Task: estimate the r2SCAN+rVV10 result for PdIn$_6$Sn$_2$ (No. 38).
Answer: formation energy -0.13 eV/atom

Q: What does DFT-r2SCAN give for Sc$_5$SeS$_5$ (No. 12)?
A: The ρ(300 K) for 8 nm × 8 nm wire (r2SCAN, SOC-corrected where applicable) is 36.8 μΩ cm, the r2SCAN Drude scattering time τ of electrons at 300 K, including any SOC correction is 9.6 fs, the electrical resistivity due to phonon scattering at 77 K in the Ziman approximation, using r2SCAN with any correction for spin-orbit interaction is 3.68 μΩ cm, the plasma energy ħω_p calculated with r2SCAN, including any SOC shift is 3.99 eV, the relative increase in electron-phonon resistivity with temperature at 300 K in r²SCAN (spin-orbit correction included, if any) is 0.381 % per K and the maximum-to-minimum directional resistivity ratio from r2SCAN with any spin-orbit coupling correction is 1.75.

Q: What does Boltzmann equation in PET-MAD, on a structure that the potential relaxed and DFT didn't give for Sc$_4$SnGe$_2$O$_{12}$ (No. 2) (temperature: 300, grain: 20)?
A: The average lattice thermal conductivity at 300 K from the Boltzmann transport equation with a machine-learned potential is 3.24 W/m·K, the highest principal lattice thermal conductivity at 300 K from the Peierls–Boltzmann equation with a machine-learned force field is 3.98 W/m·K, the MLIP-BTE phonon thermal conductivity at 300 K, minimised over all directions is 2.75 W/m·K, the lattice thermal conductivity anisotropy ratio κ$_{max}$/κ$_{min}$ at 300 K (BTE, machine-learned potential) is 1.45, the mean lattice contribution to the thermal conductivity at 300 K with all elements monoisotopic (Boltzmann equation, machine-learnt potential) is 3.25 W/m·K and the MLIP-predicted mean relative line width of the phonon modes at 300 K from the Peierls-Boltzmann equation is 3.51 %.

Q: What does DFT-r2SCAN give for Nb$_5$Ge$_3$B (No. 193)?
A: The modulus of rigidity (G) is 120 GPa and the Young's modulus E is 301 GPa.

Task: estimate the DFT-HSE06 result for NaMnGe2O6 (C2/c).
Answer: highest Γ-point phonon frequency without LO–TO splitting (HSE06) 926 1/cm, integrated molar absorption coefficient of the strongest IR line at the HSE06 level 1386 km/mol per formula unit, volume-normalized sum of all IR mode intensities calculated with HSE06 60.14 km/mol per Å³ and HSE06 IR intensity ratio I$_{max}$/ΣI 20 %

Q: What does r2SCAN, with independent particles give for Ti$_6$VO$_{12}$ (No. 148) (gap: HSE06, wavelength: 193, period: 80, width: 24, height: 150)?
A: The n$_{film}$(193 nm) is 2.61 and the thin-film extinction coefficient (k) at λ = 193 nm is 1.44.

Task: estimate the DFT-HSE06 result for scandium tellurate (No. 136).
Answer: computed lowest direct bandgap 4.35 eV

Task: estimate the DFT-r2SCAN result for Zr8C2N3 (C2/m).
Answer: r2SCAN electron-phonon resistivity at 300 K in the lowest-resistivity direction 57.58 μΩ cm

Task: estimate the DD-RSH-CAM with spin-orbit coupling result for ScGaO$_3$ (No. 185).
Answer: computed energy gap 6.18 eV

Task: estimate the DFT-r2SCAN result for Mn$_2$Cr$_3$O$_{12}$ (No. 14).
Answer: maximum local moment m$_{max}$ 3.08 μ_B, J$_s$ 0.00 T and energetic preference for ferromagnetism over the lowest-lying alternative ordering -11 meV per magnetic atom

Task: estimate the r2SCAN, with independent particles result for Au3Cd (Pm-3m).
Answer: thin-film extinction coefficient (k) at λ = 193 nm 1.33, n$_{film}$(193 nm) 1.54 and film thickness required to reach an optical density of 3 at 193 nm 81 nm

Task: estimate the r2SCAN+rVV10 result for a (001)-oriented Pd$_2$S$_3$ surface (No. 59).
Answer: specific surface energy 0.13 J m⁻²